{"compound": "hydroxylated monoclinic HfO2(-111), with 2.3 terminal OH, 2.3 bridging OH and 2.3 H2O per nm²", "system": "etch step *Hf + *OH + HF(g) → *Hf-F + H2O(g) (HF turning OH into H2O), 1.31 nm² cell", "method": "r2SCAN+rVV10", "remark": "not checked against measurements", "adsorption energy before reaction (negative if bound) [eV]": -0.81, "reaction energy (from the separated reactants to the separated products) [eV]": -0.33, "reaction energy (from the separated reactants to the separated products, at the best site found) [eV]": -0.50, "reaction energy (from the separated reactants to the adsorbed products, before desorption) [eV]": -1.51}
{"compound": "otherwise bromine-terminated Si(001) 2x1 surface", "system": "reaction SiH4(g) → SiH3* + H* (dissociative adsorption) at the two atoms of one dimer (bare Si and bare Si), 2.36 nm² slab cell", "method": "r2SCAN+rVV10", "remark": "not checked against measurements", "adsorption energy before reaction (negative if bound) [eV]": -0.56, "reaction energy (from the separated reactants to the product) [eV]": -2.39}
{"compound": "clean Ge(001)-2×1 at an in-plane strain of −3.0%", "system": "reaction SiHCl3(g) → SiHCl2* + Cl* (dissociative adsorption; the two halves go to the two atoms of one dimer) at whichever two nearby dimer atoms give the lowest path (bare Ge and bare Ge), 2.41 nm² slab cell", "method": "r2SCAN+rVV10", "remark": "not checked against measurements", "adsorption energy before reaction (negative if bound) [eV]": -0.40, "reaction energy (from the separated reactants to the product) [eV]": -1.61}
{"compound": "clean Si(001)-(2×1) surface with Ge as the topmost atomic layer", "system": "reaction SiHCl3(g) → SiHCl2* + Cl* (dissociative adsorption; the two halves go to the two atoms of one dimer) at whichever two nearby dimer atoms give the lowest path (bare Ge and bare Ge), 2.36 nm² slab cell", "method": "RPBE//r2SCAN+rVV10", "remark": "not checked against measurements", "adsorption energy before reaction (negative if bound) [eV]": 0.15, "reaction energy (from the separated reactants to the product) [eV]": -0.68}
{"compound": "α-cristobalite SiO2(101) with 4.9 single silanols per nm²", "system": "etch step (*O)2(*S)SiF + H2O(g) → (*O)2SiF(OH) + *SH (H2O breaking the Si-S back bond; S in place of one of the site's O neighbours), 1.63 nm² cell", "method": "RPBE//r2SCAN+rVV10", "remark": "not checked against measurements", "adsorption energy before reaction (negative if bound) [eV]": -0.30, "reaction energy (from the separated reactants to the product) [eV]": 1.07, "reaction energy (from the separated reactants to the product, at the best site found) [eV]": 0.94}
{"compound": "clean Si(001)-2×1", "system": "reaction SiH3CH3(g) → SiH2CH3* + H* (dissociative adsorption; SiH2CH3 goes to the P atom and H to the Si atom) at the two atoms of one dimer (bare Si and bare P), 2.36 nm² cell", "method": "rev-vdW-DF2//r2SCAN+rVV10", "remark": "not checked against measurements", "adsorption energy before reaction (negative if bound) [eV]": -0.31, "reaction energy (from the separated reactants to the product) [eV]": -1.58}
{"compound": "β-Si₃N₄ (0001) surface with NH₂ and NH densities of 6.0 and 6.0 nm⁻², respectively", "system": "reaction N-H* + Hf(MeCp)2Me(OMe) → N-Hf(MeCp)2(OMe)* + CH4 (first ligand exchange), 1.50 nm² slab cell", "method": "r2SCAN+rVV10", "remark": "not checked against measurements", "adsorption energy before reaction (negative if bound) [eV]": -0.77, "reaction energy (from the separated reactants to the separated products) [eV]": -1.18, "reaction energy (from the separated reactants to the separated products, at the best site found) [eV]": -1.37, "reaction energy (from the separated reactants to the adsorbed products, before desorption) [eV]": -1.34, "desorption energy of the gaseous product [eV]": 0.17}
{"compound": "amorphous InGaZnO₄ with an areal OH density of 6.9 groups/nm²", "system": "reaction O-WF5* + H2O → O-WF4(OH)* + HF (co-reactant's ligand exchange; following O-H* + WF6 → O-WF5* + HF; the grafted W is bonded to one O and one OH of the surface), 1.16 nm² slab cell", "method": "HSE06-D3(BJ)//r2SCAN+rVV10", "remark": "not checked against measurements; one patch of a glass that a learned potential made", "adsorption energy before reaction (negative if bound) [eV]": -0.82, "reaction energy (from the separated reactants to the separated products) [eV]": -0.05, "reaction energy (from the separated reactants to the adsorbed products, before desorption) [eV]": -0.42, "desorption energy of the gaseous product [eV]": 0.36}
{"compound": "AlN(10-10), with one NH2 on each top Al and one H on each top N", "system": "reaction N-H* + GaMe3 → N-GaMe2* + CH4 (first ligand exchange), 0.93 nm² cell", "method": "rev-vdW-DF2//r2SCAN+rVV10", "remark": "not checked against measurements", "adsorption energy before reaction (negative if bound) [eV]": -0.88, "reaction energy (from the separated reactants to the separated products) [eV]": -0.81, "reaction energy (from the separated reactants to the separated products, at the best site found) [eV]": -1.63, "reaction energy (from the separated reactants to the adsorbed products, before desorption) [eV]": -0.67}
{"compound": "Mo(110) clean surface", "system": "reaction Ru(dmbd)(CO)3 → Ru(dmbd)(CO)2* + CO* (dissociative adsorption; dmbd = 2,3-dimethylbutadiene), 1.12 nm² slab cell", "method": "RPBE//r2SCAN+rVV10", "remark": "not checked against measurements", "adsorption energy before reaction (negative if bound) [eV]": -2.37, "reaction energy (from the separated reactants to the product) [eV]": -2.20, "reaction energy (from the separated reactants to the product, at the best site found) [eV]": -2.56}
{"compound": "amorphous Al₂O₃ surface bearing 7.2 OH per square nanometre", "system": "etch step *Al + *OH + HBr(g) → *Al-Br + H2O(g) (HBr turning OH into H2O), lateral cell area of 1.11 nm²", "method": "rev-vdW-DF2//r2SCAN+rVV10", "remark": "not checked against measurements; one patch of a glass that a learned potential made; the surface is metastable, as it has a lower form", "adsorption energy before reaction (negative if bound) [eV]": -0.47, "reaction energy (from the separated reactants to the separated products, at the best site found) [eV]": -0.46}
{"compound": "bare r-TiO₂(110) (r = rutile)", "system": "etch step CH3Cl(g) → CH3 (on 1 O) + Cl (on 1 Ti) (CH3Cl breaking its C-Cl bond), lateral cell area of 1.15 nm²", "method": "ωB97M-V//r2SCAN+rVV10", "remark": "not checked against measurements; sensitive to the slab's thickness", "adsorption energy before reaction (negative if bound) [eV]": -0.71, "reaction energy (from the separated reactants to the product) [eV]": -1.39}
{"compound": "NiCl₂(101̄4)", "system": "ligand transfer Cl* + HCOOH → HCOO* + HCl, which hands HCOO to a top Ni atom (originally bonded to 5 Cl), lateral cell area of 1.44 nm²", "method": "r2SCAN+rVV10", "remark": "not checked against measurements", "adsorption energy before reaction (negative if bound) [eV]": -1.01, "reaction energy (from the separated reactants to the separated products) [eV]": 0.37, "reaction energy (from the separated reactants to the adsorbed products, before desorption) [eV]": 0.06, "desorption energy of the gaseous product [eV]": 0.31}